DFT results

RuSe2(100) on CsBr(100) / r2SCAN+rVV10 with HSE06 band edges / band offset VBM(RuSe2) − VBM(CsBr): 2.28 eV / band offset CBM(RuSe2) − CBM(CsBr): -2.06 eV
CdP2(100) on TaON(100) / r2SCAN+rVV10 / interfacial work of separation: 0.837 J m-2 / d_min (film–substrate): 2.35 Å / interface dipole potential step ΔV: -0.354 eV
a-Hf0.7Sc0.3O1.85/GaN insulator-semiconductor interface / r2SCAN meta-GGA (remark: a learned potential made the glass) / insulator density: 7.63 g cm⁻³ / insulator's high-frequency relative permittivity ε∞: 4.12
LiCoO2(0001) on trigonal SiO2(10-10) / r2SCAN+rVV10 / d_min (film–substrate): 1.70 Å
HfSe3(101) on GaAs(100) / r2SCAN+rVV10 with HSE06 band edges / band offset VBM(HfSe3) − VBM(GaAs): 0.0729 eV / band offset CBM(HfSe3) − CBM(GaAs): -0.406 eV
ScNiSb(110) on InOF(101) / r2SCAN+rVV10 with HSE06 band edges / band offset VBM(ScNiSb) − VBM(InOF): 3.40 eV / band offset CBM(ScNiSb) − CBM(InOF): 0.618 eV
Ni(100)–1L-α-In2Se3 (tetrahedral In down) interface / r2SCAN+rVV10 (remark: the sheet didn't stay whole) / unrelaxed separation energy per unit area: 3.79 J m-2 / equilibrium interlayer distance deq: 1.73 Å / work function Φ of the contact: 5.09 eV / VL shift on addition of the two-dimensional layer: 0.221 eV
monolayer SnO on TiS2 / r2SCAN+rVV10 / unrelaxed separation energy per unit area: 0.247 J m-2 / equilibrium interlayer distance deq: 3.41 Å / work function Φ of the contact: 5.97 eV / VL shift on addition of the two-dimensional layer: -0.572 eV